## Sc3SiTe2 (space group C2/m), (10-1) surface
r2SCAN results
surface formation energy: 0.57 J/m^2

## BiSe3Te(113) (space group P2_1/m)
r²SCAN+rVV10 results
surface formation energy: 0.15 J/m^2